Simulation summary

r2SCAN run on In2IrMg4Ni in P-6m2 finished: permittivity at 633 nm (ε1) = -6.4, permittivity at 633 nm (ε2) = 17
r2SCAN run on ScWTcOs in F-43m finished: permittivity at 633 nm (ε1) = 29, permittivity at 633 nm (ε2) = 35
r2SCAN run on CrPd3 in I4/mmm finished: permittivity at 633 nm (ε1) = -10, permittivity at 633 nm (ε2) = 16
r2SCAN run on N2ScTa in R3m finished: permittivity at 633 nm (ε1) = 31, permittivity at 633 nm (ε2) = 22
r²SCAN+rVV10 run on La6Pt2AsSe3 in C2/m finished: permittivity at 633 nm (ε1) = 4.1, permittivity at 633 nm (ε2) = 3.3
r2SCAN run on Ga6Mg4Pt7 in Im-3m finished: permittivity at 633 nm (ε1) = -3.7, permittivity at 633 nm (ε2) = 15
r2SCAN run on YCuSn in P63mc finished: permittivity at 633 nm (ε1) = 11, permittivity at 633 nm (ε2) = 39
r2SCAN run on CaIn5Mg4 in P4/mmm finished: permittivity at 633 nm (ε1) = -17, permittivity at 633 nm (ε2) = 16
r2SCAN run on GeNi3P in Cm finished: permittivity at 633 nm (ε1) = -3.1, permittivity at 633 nm (ε2) = 20
r2SCAN run on Au3HfSc2 in Cmmm finished: permittivity at 633 nm (ε1) = -3.0, permittivity at 633 nm (ε2) = 7.4
r2SCAN run on InMg3Sr2 in R-3m finished: permittivity at 633 nm (ε1) = -11, permittivity at 633 nm (ε2) = 11
r2SCAN run on Mg2Pd4InSn in R-3m finished: permittivity at 633 nm (ε1) = -6.9, permittivity at 633 nm (ε2) = 2.8
r2SCAN run on Sc4MnZn3 in P4/mmm finished: permittivity at 633 nm (ε1) = 0.71, permittivity at 633 nm (ε2) = 13
r2SCAN run on Au3Ba2Mg6 in P-62m finished: permittivity at 633 nm (ε1) = -14, permittivity at 633 nm (ε2) = 9.2
r2SCAN run on CaCu5In7 in Imm2 finished: permittivity at 633 nm (ε1) = -21, permittivity at 633 nm (ε2) = 29
r2SCAN run on MgPdSm in P-62m finished: permittivity at 633 nm (ε1) = -8.5, permittivity at 633 nm (ε2) = 17
r2SCAN run on Ca4In3Zn in P4/mmm finished: permittivity at 633 nm (ε1) = -7.4, permittivity at 633 nm (ε2) = 12
r2SCAN run on CuRhZn2 in I4/mmm finished: permittivity at 633 nm (ε1) = -7.8, permittivity at 633 nm (ε2) = 14
r2SCAN run on B27-titanium monoboride finished: permittivity at 633 nm (ε1) = 7.0, permittivity at 633 nm (ε2) = 18
r2SCAN run on GeRh2Y in I4/mmm finished: permittivity at 633 nm (ε1) = 7.8, permittivity at 633 nm (ε2) = 21
r2SCAN run on Rh4Sn6Zr in I-42m finished: permittivity at 633 nm (ε1) = 13, permittivity at 633 nm (ε2) = 17
r2SCAN run on full-Heusler GeMnPd2 finished: permittivity at 633 nm (ε1) = -3.0, permittivity at 633 nm (ε2) = 9.5
r²SCAN+rVV10 run on Ag2AsMgSe4 in I-4 finished: permittivity at 633 nm (ε1) = 6.5, permittivity at 633 nm (ε2) = 7.2
r²SCAN+rVV10 run on bismuth phosphide in C2/m finished: permittivity at 633 nm (ε1) = -3.6, permittivity at 633 nm (ε2) = 11
r2SCAN run on Au9La3Sn2 in Immm finished: permittivity at 633 nm (ε1) = -10, permittivity at 633 nm (ε2) = 17
r2SCAN run on Sc4PtGa12 in Im-3m finished: permittivity at 633 nm (ε1) = -4.0, permittivity at 633 nm (ε2) = 24
r2SCAN run on Ca2Ge4Pt3Ti in P-4m2 finished: permittivity at 633 nm (ε1) = -1.8, permittivity at 633 nm (ε2) = 22
r2SCAN run on Ca2N2Sn in Cmce finished: permittivity at 633 nm (ε1) = 7.0, permittivity at 633 nm (ε2) = 1.5
r2SCAN run on FO2Sr3 in Cmcm finished: permittivity at 633 nm (ε1) = 1.4, permittivity at 633 nm (ε2) = 0.44
r2SCAN run on Ga3GeRh4Y2 in P-4m2 finished: permittivity at 633 nm (ε1) = -2.8, permittivity at 633 nm (ε2) = 15
r2SCAN run on Ba3CaAu in Pm-3m finished: permittivity at 633 nm (ε1) = -7.9, permittivity at 633 nm (ε2) = 5.1
r2SCAN run on TiW in P21/m finished: permittivity at 633 nm (ε1) = -1.9, permittivity at 633 nm (ε2) = 18